DFT-r2SCAN run on Zr2TaIn (space group P4/mmm, #123) finished: per-atom electron population of the occupied In(5p) states = 2.4, centre of gravity of the occupied In 5p states with respect to the Fermi energy = -2.23 eV